Computed values

rev-vdW-DF2 run on silicon (001) (clean, 2x1 reconstruction), band of the Si-H stretch of SiH bonded to three Si (one mode per cell) at the reacting site after the step GeH4(g) → GeH3* + H* (at neighbouring atoms of two dimers in one row (bare Si and bare Ge)), 2.4 nm² cell (remark: not checked against measurements; the product may have lower forms) finished: IR intensity per cell with the field normal to the surface = 12 km/mol
r2SCAN+rVV10 run on α-cristobalite SiO2(101) with 4.9 single silanols per nm², band of the Si-O stretch of OH bonded to Hf and Si (mixed with the motion of the slab's own bonds; one mode per cell) at the reacting site before the step Hf-O-H* + SiH3(NiPr2) → Hf-O-SiH3* + HNiPr2 (earlier: HfCl4 binds at O-H and loses Cl as HCl, then H2O replaces the grafted group's Cl with OH, releasing HCl (three times)), 1.6 nm² cell (remark: not checked against measurements) finished: IR intensity per cell with the field normal to the surface = 41 km/mol